First-principles data

Crystal & Case & Theory & Remark & Result \\
\hline
bare (110)-oriented NiAl surface & ordered monolayer of the alkyne C20H38 (R-C≡CH → RCC* + ½ H2, R = octadecyl) & r2SCAN+rVV10 on rev-vdW-DF2 geometries & not checked against measurements; a small difference, which magnifies errors & differential reaction energy per molecule from 3.46 to 4.33 molecules/nm² (negative = favorable) -3.5 eV \\
bare TiO$_{2}$(110) in the rutile structure & ordered monolayer of the carboxylic acid C12H22O2 (R-COOH → RCOO* + H*, R = undec-10-enyl, H* on a surface anion) & r2SCAN+rVV10 on rev-vdW-DF2 geometries & not checked against measurements; sensitive to the slab's thickness; a small difference, which magnifies errors; at one density or more, not every molecule is bonded to the surface; at one density or more, protons moved, so the layer isn't quite the equation's product & differential reaction energy per molecule from 3.49 to 5.23 molecules/nm² (negative = favorable) -1.6 eV \\
bare (001)-oriented monoclinic HfO$_{2}$ surface & ordered monolayer of the carboxylic acid C7H5F9O2 (R-COOH → RCOO* + H*, R = 1H,1H,2H,2H-perfluorohexyl, H* on a surface anion) & BEEF-vdW on rev-vdW-DF2 geometries & not checked against measurements; the surface may rebuild to a lower form; a small difference, which magnifies errors; at one density or more, includes a rearrangement of the surface & differential reaction energy per molecule from 1.90 to 2.53 molecules/nm² (negative = favorable) -2.0 eV; differential reaction energy per molecule from 2.53 to 3.79 molecules/nm² (negative = favorable) -1.5 eV \\
pristine Ag(111) & ordered monolayer of the carboxylic acid C13H10O2 (R-COOH → RCOO* + ½ H2, R = biphenyl-4-yl) & r2SCAN+rVV10 on rev-vdW-DF2 geometries & not checked against measurements; a small difference, which magnifies errors & differential reaction energy per molecule from 3.47 to 3.97 molecules/nm² (negative = favorable) -1.2 eV; differential reaction energy per molecule from 3.97 to 4.63 molecules/nm² (negative = favorable) -2.2 eV \\
clean h-La$_{2}$O$_{3}$(0001) surface & ordered monolayer of the phosphonic acid C6H7O3P (R-PO(OH)2 → RPO3H* + H*, R = phenyl, H* on a surface anion) & BEEF-vdW on rev-vdW-DF2 geometries & not checked against measurements; a small difference, which magnifies errors; at one density or more, protons moved, so the layer isn't quite the equation's product; at one density or more, includes a rearrangement of the surface & differential reaction energy per molecule from 2.99 to 3.74 molecules/nm² (negative = favorable) -2.6 eV; differential reaction energy per molecule from 3.74 to 4.99 molecules/nm² (negative = favorable) 1.3 eV \\
pristine Ni(111) & ordered monolayer of the sulfonic acid C8H18O3S (R-SO3H → RSO3* + ½ H2, R = octyl) & r2SCAN+rVV10 on rev-vdW-DF2 geometries & not checked against measurements; a small difference, which magnifies errors & differential reaction energy per molecule from 3.21 to 3.85 molecules/nm² (negative = favorable) -2.0 eV; differential reaction energy per molecule from 3.85 to 4.81 molecules/nm² (negative = favorable) -2.2 eV \\
bare (110)-oriented RuAl surface & ordered monolayer of the carboxylic acid C7H6O2 (R-COOH → RCOO* + ½ H2, R = phenyl) & rev-vdW-DF2 & not checked against measurements; r2SCAN+rVV10's magnetism here may be an artefact; a small difference, which magnifies errors; at one density or more, a carboxylate has bent over, and binds through its carbon too; at one density or more, a ring has leant over, and binds through its carbons & differential reaction energy per molecule from 3.19 to 3.99 molecules/nm² (negative = favorable) -1.1 eV \\
bare Mo(110) & ordered monolayer of the sulfonic acid C6H6O3S (R-SO3H → RSO3* + ½ H2, R = phenyl) & BEEF-vdW on rev-vdW-DF2 geometries & not checked against measurements; a small difference, which magnifies errors & differential reaction energy per molecule from 3.58 to 4.09 molecules/nm² (negative = favorable) -3.2 eV; differential reaction energy per molecule from 4.09 to 4.77 molecules/nm² (negative = favorable) -1.7 eV \\
bare Al(111) & ordered monolayer of the phosphonic acid C12H27O3P (R-PO(OH)2 → RPO3H* + ½ H2, R = dodecyl) & BEEF-vdW on rev-vdW-DF2 geometries & not checked against measurements; a thicker slab binds a little more weakly; a small difference, which magnifies errors & differential reaction energy per molecule from 3.63 to 4.15 molecules/nm² (negative = favorable) -2.9 eV; differential reaction energy per molecule from 4.15 to 4.84 molecules/nm² (negative = favorable) -1.2 eV \\
bare tetragonal SrTiO3(001), SrO-ended & ordered monolayer of the alcohol C10H5F17O (R-OH → RO* + H*, R = 1H,1H,2H,2H-perfluorodecyl, H* on a surface anion) & rev-vdW-DF2 & not checked against measurements; a small difference, which magnifies errors & differential reaction energy per molecule from 1.65 to 2.20 molecules/nm² (negative = favorable) -1.8 eV; differential reaction energy per molecule from 2.20 to 3.30 molecules/nm² (negative = favorable) -1.5 eV \\
bare (10$\bar{1}$0)-oriented AlN surface & ordered monolayer of the sulfonic acid C18H38O3S (R-SO3H → RSO3* + H*, R = octadecyl, H* on a surface anion) & r2SCAN+rVV10 on rev-vdW-DF2 geometries & not checked against measurements; a small difference, which magnifies errors & differential reaction energy per molecule from 2.59 to 3.24 molecules/nm² (negative = favorable) -6.8 eV; differential reaction energy per molecule from 3.24 to 4.32 molecules/nm² (negative = favorable) -4.5 eV \\
uncoated beta-Ga$_{2}$O$_{3}$(010) & ordered monolayer of the thiol C4H10S (R-SH → RS* + H*, R = butyl, H* on a surface anion) & BEEF-vdW on rev-vdW-DF2 geometries & not checked against measurements; the uncoated surface has a lower, rebuilt form; a small difference, which magnifies errors & differential reaction energy per molecule from 1.46 to 2.91 molecules/nm² (negative = favorable) -1.8 eV; differential reaction energy per molecule from 2.91 to 4.37 molecules/nm² (negative = favorable) -1.0 eV \\
bare Co(0001) & ordered monolayer of the sulfonic acid C6H6O3S (R-SO3H → RSO3* + ½ H2, R = phenyl) & r2SCAN+rVV10 on rev-vdW-DF2 geometries & not checked against measurements; a small difference, which magnifies errors & differential reaction energy per molecule from 3.17 to 3.81 molecules/nm² (negative = favorable) -2.4 eV; differential reaction energy per molecule from 3.81 to 4.76 molecules/nm² (negative = favorable) -1.9 eV \\
bare β-Mo$_{2}$N-type tetragonal W$_{2}$N(001) & ordered monolayer of the carboxylic acid C5H10O2 (R-COOH → RCOO* + ½ H2, R = butyl) & optB88-vdW on rev-vdW-DF2 geometries & not checked against measurements; the uncoated surface has a lower, rebuilt form; a small difference, which magnifies errors & differential reaction energy per molecule from 3.64 to 5.46 molecules/nm² (negative = favorable) -3.3 eV \\
pristine Pt(111) & ordered monolayer of the phosphonic acid C11H25O4P (R-PO(OH)2 → RPO3H* + ½ H2, R = 11-hydroxyundecyl) & BEEF-vdW on rev-vdW-DF2 geometries & not checked against measurements; a small difference, which magnifies errors; at one density or more, includes a rearrangement of the surface & differential reaction energy per molecule from 4.28 to 5.00 molecules/nm² (negative = favorable) 0.5 eV \\
bare rutile GeO2(110) & ordered monolayer of the phosphonic acid C4H11O3P (R-PO(OH)2 → RPO3H* + H*, R = butyl, H* on a surface anion) & rev-vdW-DF2 & not checked against measurements; sensitive to the slab's thickness; a small difference, which magnifies errors; at one density or more, a proton has passed between the heads, so the equation gives their average form & differential reaction energy per molecule from 2.80 to 3.74 molecules/nm² (negative = favorable) -1.5 eV \\